Calculated properties

Crystal, Space group, Case, Theory, Longest Mg bond length in the first coordination shell [Å], ε_⊥ (normal to the (100) plane) [%]
Mg₃VO₄, #13, -3.6% biaxial strain in the (100) plane, HSE06, 2.094, 1.853